solid Sc(iPr-guan)3, molecular solid, space group: P-1, formula units per primitive cell: 2; rev-vdW-DF2; mean distance between bonded scandium and nitrogen atoms: 2.232 Å; shortest intermolecular H···H distance: 2.12 Å; shortest non-bonded C...H distance between molecules: 2.78 Å; shortest intermolecular C···C distance: 3.61 Å